Ga4AlSb5 [Cm] (uniaxially strained by -0.75% along [0001]) was studied in DFT (PBEsol) (remark: doubtful: it relaxed to a cell whose proportions differ from the given one's by over 8%), where its strain energy E_s equals 0.504 meV/atom and its uniaxial stress (tension positive) equals -0.702 GPa. SrAg2SnS3Se [P1] (uniaxially strained by +1.5% along [010]) was studied in DFT (PBEsol), where its strain energy E_s equals 0.506 meV/atom and its uniaxial stress (tension positive) equals 0.478 GPa. Within PET-OMat-S (machine-learned potential), Ta5VCo10 [Immm] (-1.5% isotropic strain within the (001) plane) is found to have a strain energy E_s of 6.381 meV/atom and an average in-plane stress (σ_xx + σ_yy)/2 (tensile > 0) of -5.356 GPa. Within DFT-LDA, an ultrathin sheet of AlSe (aluminium monoselenide) (in-plane strain: +2%, biaxial) is found to have a strain energy E_s of 6.743 meV/atom and a mean in-plane stress (σ_xx + σ_yy)/2 (negative in compression) of 1.803 N/m. Within DFT (PBEsol), hexagonal La2O3 [P-3m1] (+2.4% shear strain between [0001] and [1-100]) is found to have a strain energy E_s of 1.877 meV/atom and a shear component of the stress tensor of 1.582 GPa. Within GFN1-xTB (tight binding), alpha-gallium sesquioxide [R-3c] (+1.2% isotropic strain within the (10-10) plane) is found to have a strain energy E_s of 1.395 meV/atom and an average in-plane stress (σ_xx + σ_yy)/2 (tensile > 0) of 1.557 GPa. Zr3AlN [Cmcm] (uniaxially strained by +3% along [001]) was studied in MACE-MPA-0 (machine-learned potential), where its strain energy E_s equals 8.839 meV/atom and its uniaxial stress (tension positive) equals 5.380 GPa. Within PET-MAD-S 1.6 (machine-learned potential), YRu3Si2 [P6/mmm] (+2% biaxial strain in the (10-10) plane, other dimensions held) is found to have a strain energy E_s of 17.27 meV/atom and an average in-plane stress (σ_xx + σ_yy)/2 (tensile > 0) of 8.407 GPa. Al8N4AsP3 [Cm] (+2.25% strain along the [010] axis, no transverse cell relaxation) was studied in DFT (PBEsol), where its strain energy E_s equals 4.498 meV/atom and its uniaxial stress (tension positive) equals 4.450 GPa. Within PET-OMat-S (machine-learned potential), PtNi2Ge4 [R-3m] (+2.4% biaxial strain in (0001), no Poisson relaxation) is found to have a strain energy E_s of 15.02 meV/atom and an average in-plane stress (σ_xx + σ_yy)/2 (tensile > 0) of 5.979 GPa. KPH [P1] (+3% strain along the [100] axis, no transverse cell relaxation) was studied in PET-OMat-S (machine-learned potential) (remark: doubtful: this method may have relaxed the cell to another structure than the given one), where its strain energy E_s equals 1.554 meV/atom and its uniaxial stress (tension positive) equals 0.571 GPa. Within MACE-MPA-0 (machine-learned potential), MnFe4 [C2/m] (+3.6% isotropic strain within the (001) plane) is found to have a strain energy E_s of 27.52 meV/atom and an average in-plane stress (σ_xx + σ_yy)/2 (tensile > 0) of 10.28 GPa. vacancy-ordered double perovskite rubidium chloroplatinate (+0.5% isotropic strain within the (001) plane) was studied in DFT (PBEsol), where its strain energy E_s equals 0.094 meV/atom and its average in-plane stress (σ_xx + σ_yy)/2 (tensile > 0) equals 0.110 GPa. Within MACE-MPA-0 (machine-learned potential), CoNiGeSi [Pm] (+0.5% isotropic strain within the (001) plane) is found to have a strain energy E_s of 0.458 meV/atom and an average in-plane stress (σ_xx + σ_yy)/2 (tensile > 0) of 1.168 GPa. Ba2HfOS3 [Immm] (+1% biaxial strain in (001), no Poisson relaxation) was studied in DFT (PBEsol), where its strain energy E_s equals 2.943 meV/atom and its average in-plane stress (σ_xx + σ_yy)/2 (tensile > 0) equals 2.047 GPa. W2Mo2Se3Te5 [P3m1] (-4.5% isotropic strain within the (0001) plane) was studied in rev-vdW-DF2 (remark: doubtful: two programs disagree under rev-vdW-DF2), where its strain energy E_s equals 58.01 meV/atom.